compound & case & method & remark & quadrupole coupling C_Q of ⁷¹Ga [MHz] & field-gradient asymmetry η \\
\hline
amorphous 1:1:2 indium-gallium-zinc oxide & Ga atom (bonded to 4 O; 3.60 Å from the defect) at interstitial H (charge +1; as a hydroxyl; nearest metals Ga at 2.3 Å, Zn at 2.4 Å, Ga at 2.7 Å, Zn at 2.9 Å and Ga at 3.6 Å) & r2SCAN & such values missed their lab check; a learned potential made the glass & -16.1 & 0.84 \\